Calculated properties

- an O vacancy with added H near the interface of SiO2 on the polar faces of GaN, 1.4 Å into the amorphous SiO2 from interface 2, the N face, (000-1), of GaN against SiO2: TASK (remark: one site in one model; shallow levels aren't counted; the passivant doesn't stay bonded at the defect; a nearby site is lower; a lower state of another sort isn't counted; includes a wider rearrangement of the stack) stable charge state at the VBM of GaN 3 e, thermodynamically stable charge state at EF = E_CBM in GaN 1 e
- Ga2O3 in the amorphous phase, O atom (bonded to 3 Ga; 2.61 Å from the defect) at an O vacancy (charge 0; the missing O was bonded to 3 Ga; nearest metals Ga at 1.6 Å, Ga at 1.6 Å, Ga at 2.7 Å, Ga at 3.1 Å and Ga at 3.6 Å): r²SCAN (remark: not checked against measurements; a learned potential made the glass; with the core hole its sign may differ) initial-state O 1s core-level shift (CLS) from the mean O binding energy in the defect-free film -0.49 eV, initial-state contribution to the O 1s binding energy shift, referenced to the same atom with no defect present -0.08 eV
- AlN(0001) covered with H, reaction N2H4(g) + H* → N2H3* + H2(g) (exchange with a surface group; the molecule's H atom bonds to the surface group's H atom, and the rest of the molecule stays on the surface) at a surface Al atom, H on three top atoms in four, 1.00 nm² cell: r2SCAN+rVV10 (remark: its k-points omit Γ, so the gap may be too wide) top of the slab's occupied states referenced to vacuum before the step -8.14 eV, slab LUMO energy relative to vacuum before the reaction step -4.11 eV
- gas-phase dissociative ionization e⁻ + BCl(NMe2)2 → BCl(NMe2) + NMe2⁺ (rearranged) + 2 e⁻: r2SCAN-D4//ωB97X-D3(BJ) (remark: not checked against measurements) thermodynamic energy threshold E_thr at 0 K 10.34 eV
- Nb2O5 glass, reaction Nb-O + CH3OH → Nb-OCH3 + H-O of one molecule with one Nb-O bond, at one 1.8 Å bond picked for a low product, with the attacked Nb bonded to 5 O, and the leaving O to 2 Nb at an angle of 142° to the bond: r2SCAN+rVV10 (remark: this method missed its lab check on reaction energies; a learned potential made the glass; other bonds change too; the search is unsure in glasses with a metal; the attacked bond doesn't fully break) reaction energy ΔE referenced to the isolated molecule and the bare glass, negative if favorable -0.85 eV
- bare Ta(110), N atom (in C2H5N; bonded to 2 C, and to 3 Ta of the surface) of reacted SiMe2(NMe2)2 (split into C4H12NSi (on Ta), C2H5N (on Ta) and H (on Ta)), coverage 0.81 per nm²: r2SCAN ΔSCF on r2SCAN+rVV10 geometries (remark: its lab check passed, but had no case like this; other products may be lower) binding energy of the N 1s photoemission line (zero at the Fermi level, calibrated using one measured line) 398.56 eV
- m-HfO2, La at the Hf position neighboring a Cu interstitial, charge 0, atom: Hf with 7 O at 2.02 to 2.26 Å and 1 Cu at 2.50 Å, 2.5 Å from the defect: HSE06 ΔSCF on r2SCAN geometries (remark: such values missed their lab check, which had only other elements; the frozen core may make Hf's shifts 10 to 20% too large) Hf 4f binding energy shift with respect to the pristine bulk -0.29 eV
- wurtzite GaN, Al at the Ga position neighboring Li at the Ga position, charge 0, spin 1, about C1 symmetry, nucleus: N with 3 Ga at 1.89 to 1.91 Å and 1 Li at 1.92 Å, 3.4 Å from the atom with the most spin: r2SCAN on HSE06 geometries (remark: in a test radical the isotropic part was over 25% off the all-electron value) ¹⁴N Fermi contact hyperfine constant 4.13 MHz, ¹⁴N dipolar HFCC A_dip (A∥ = A_iso + 2A_dip) 2.11 MHz
- gaseous Ag4(C6H14PSSe)4 (C6H14PSSe has SMILES CC(C)P(=S)([Se-])C(C)C), from the crystal with space group P21/c, 4 formula units per primitive cell, an ordered model of a disordered crystal: rev-vdW-DF2 permanent electric dipole moment (μ) 0.05 D, average length of the Ag–S bonds 2.512 Å, average length of the Ag–Se bonds 2.631 Å, average distance between bridged Ag atoms 2.995 Å
- a-InGaZnO (In:Ga:Zn = 1:3:6), O atom (bonded to 1 In and 2 Zn; 2.93 Å from the defect) at an O vacancy holding two H (charge 0; as two H on metals; the missing O was bonded to 4 Zn; nearest metals Zn at 1.8 Å, Zn at 2.1 Å, Zn at 2.4 Å, Zn at 2.8 Å and Ga at 3.4 Å): LAK on r2SCAN geometries (remark: such values missed their lab check; a learned potential made the glass) nuclear quadrupole coupling constant C_Q of ¹⁷O 4.19 MHz
- single W adatom on the Mo(110) surface whose outermost layer is one-quarter Ta: PBEsol (remark: the same calculation in r2SCAN+rVV10 missed its lab check on metal adatoms; the added element's arrangement is assumed) E_ads (vs. isolated atom, negative = bound) -7.349 eV
- zinc-blende GaAs, B at the Ga position neighboring a Ga vacancy, charge -1, spin 1, about Cs symmetry, nucleus: As with 1 B at 2.12 Å and 2 Ga at 2.50 Å, with the most spin: DD-PBE0 on HSE06 geometries (remark: the isotropic part lacks core polarization) isotropic hyperfine coupling to arsenic-75 129 MHz, ⁷⁵As anisotropic HFCC (A∥ − A_iso)/2 56.3 MHz
- wurtzite Zn0.67Mg0.33O(0001) capacitor with short-circuited Mo(110) electrodes, 8 cation planes thick, ordered alloy with zigzag chains of the rarer cation, bcc Mo strained to fit the film, single domain: r2SCAN+rVV10 (remark: not checked against measurements) lower principal value of the electrode's lattice-mismatch strain when fitted to the film (positive if stretched) -5.3 %, maximum in-plane principal strain applied to the electrode to match the film (positive for tension) 3.1 %
- rutile TiO2 (No. 136), Pd at the Ti position, charge +1, spin 1/2, about C1 symmetry, nucleus: O with 3 Ti at 1.92 to 2.03 Å, 2.74 Å from the atom with the most spin, mean of 2 alike: r2SCAN on HSE06 geometries (remark: a lower, rearranged state exists) ¹⁷O CQ 1.44 MHz, Voronoi atomic spin population ρ 0.035 electrons
- cubic rocksalt (B1) Al0.75Sc0.25N with zinc and hafnium substituting 8.33% and 8.33% of the cations, respectively, stress-free, one quasi-random Al28Sc12Hf4Zn4N48 cell: r²SCAN (remark: not checked against measurements) lattice constant a 4.251 Å
- unterminated amorphous InGaZnO4, recoil ejection of O from the surface, kick along the outward normal to the O atom, which has 1 O-Zn and 2 O-Ga bonds to the surface and lies 0.90 Å below the highest atom, 1.16 nm² cell at 0 K: PBEsol on r2SCAN geometries (remark: not checked against measurements; a learned potential made the glass) energy to remove a neutral O atom to infinity without relaxation 7.61 eV
- amorphous oxide of In and Ga in the atomic ratio 3:1, In atom (bonded to 5 O; 3.93 Å from the defect) at two interstitial H from a split H2 (charge 0; as one H on metal and a hydroxyl; the metals nearest to either H are In at 1.9 Å, In at 2.4 Å, Ga at 2.4 Å, In at 2.5 Å and In at 2.9 Å): r²SCAN (remark: such values missed their lab check, which had only other elements; a learned potential made the glass) C_Q(¹¹⁵In) 299 MHz, EFG asymmetry parameter η 0.35
- MgF2 (No. 136), rutile-type structure, in shear on (001) along [010], other stresses relaxed: HSE06 on r2SCAN geometries (remark: the same calculation in r2SCAN missed its lab check) ideal shear strength (estimated at the r2SCAN peak strain) 17.8 GPa
- iodine transfer to the surface (SiI2* → SiI* + I*) on Si-terminated NbSi2(10-12) with an initial Si adatom density of 15.6 nm⁻², 1.53 nm² cell: rev-vdW-DF2 (remark: not checked against measurements; the surface itself rearranges; the layer rearranges into a lower form than its reference; an adsorbed state may be short-lived; the layer has a lower arrangement that the search missed; the layer is metastable) reaction energy at infinite separation of the adsorbed species -0.46 eV
- Si on Ga's site with added H near the interface of Al2O3 on GaN(0001), 3.5 Å into the GaN from interface 1, the Ga face, (0001), of GaN against Al2O3: r²SCAN (remark: one site in one model; one charge is only metastable; the passivant doesn't stay bonded at the defect; its depth differs with its charge; the same calculation in HSE06 missed its lab check) (+2/+1) charge transition level above the VBM of GaN 3.15 eV
- Co on W's site beside an adatom of H in free-standing monolayer 2H-WSe2: r2SCAN+rVV10 + SOC (remark: such values missed their lab check) (+1/0) defect level above the top of the valence band -0.05 eV, (+1/0) defect level below the bottom of the conduction band 1.46 eV, defect level ε(+1/0) with respect to the vacuum level -5.14 eV, (0/-1) defect level above the top of the valence band 0.92 eV, (0/-1) defect level below the bottom of the conduction band 0.49 eV, defect level ε(0/-1) with respect to the vacuum level -4.17 eV
- gaseous NbFCl4, name: tetrachlorofluoroniobium: binary-encounter-Bethe (BEB) theory on G0W0 levels//ωB97X-D3(BJ) (remark: not checked against measurements) total electron impact ionisation cross-section at 100 eV 17.8 Å², total electron impact ionisation cross-section at 200 eV 14.2 Å², total electron impact ionisation cross-section at 500 eV 8.37 Å², total electron impact ionisation cross-section at 1000 eV 5.07 Å²
- fluorinated rutile SnO2(110) surface with F coverage of 9.3 nm⁻², reaction Sn(OiPr)* + 3 F* → Sn vacancy + SnF3(OiPr)(g) at a top Sn atom (originally bonded to 5 O and 1 F), 1.29 nm² cell: HSE06-D3(BJ)//r2SCAN+rVV10 (remark: not checked against measurements; a state may be metastable; sensitive to the slab's thickness) etch product desorption energy 5.77 eV
- α-cristobalite SiO2(101) with a surface NH2 density of 4.9 nm⁻², etch step (*O)SiF3 + HF(g) + H2O(g) → *OH + H2O(g) + SiF4(g) (HF breaking the last Si-O back bond, with H2O as the proton's relay; once the site has reacted with 2 HF), 1.63 nm² cell: HSE06-D3(BJ)//r2SCAN+rVV10 with a CCSD(T) cluster correction (remark: r2SCAN+rVV10 missed its lab check on barriers; a higher saddle may lie on the way; a lower path may exist; the saddle covers only a later part of the step; the surface is metastable, as it has a lower form) E(TS) − E(separated reactants) -0.10 eV